monoclinic GdNbO4(110) covered by hexagonal WN(0001) was studied in r2SCAN+rVV10, where its smallest cross-interface atomic separation equals 1.87 Å and its dipole-induced potential shift at the interface equals 3.18 eV.

Within r2SCAN+rVV10, cubic Cu3NbSe4(100) covered by tetragonal LaOBr(001) is found to have a smallest cross-interface atomic separation of 2.47 Å.

Within r2SCAN+rVV10, rock-salt MgO(100) covered by tetragonal Ni2B(110) is found to have a smallest cross-interface atomic separation of 2.13 Å and a dipole-induced potential shift at the interface of 1.98 eV.

orthorhombic Sr3GeO(010) covered by tetragonal LiOH(001) was studied in r2SCAN+rVV10, where its smallest cross-interface atomic separation equals 1.62 Å and its dipole-induced potential shift at the interface equals -1.56 eV.